Simulation summary

Q: What does r2SCAN meta-GGA give for Ni5Al (space group C2/m)?
A: The shear modulus is 94.1 GPa, the Young's modulus is 245 GPa, the Poisson ratio is 0.30, the density is 8.19 g/cm³, the hydrostatic bulk modulus is 204 GPa and the universal anisotropy index is 1.3.

Task: estimate the r2SCAN meta-GGA result for LiAm(CN2)2 (space group P2_1/m).
Answer: other spins edge below the valence band top 1.03 eV and other spins edge above the conduction band bottom 2.55 eV

Task: estimate the r2SCAN meta-GGA result for ZrV6P4 (space group P-6m2).
Answer: plasma frequency 2.02 eV, rms Fermi velocity 2.13 ×10⁵ m/s, resistivity times mean free path 28.8 ×10⁻¹⁶ Ω m², lowest plasma frequency 1.76 eV, highest plasma frequency 2.46 eV and resistivity times mean free path along best axis 21.4 ×10⁻¹⁶ Ω m²

Q: What does r2SCAN meta-GGA give for Ca2PtSi3 (space group Fmmm)?
A: The bulk modulus is 81 GPa.